First-principles data

Ta6CN2 [P-31m] by r2SCAN => magnetic moment per atom 0.00 μB/atom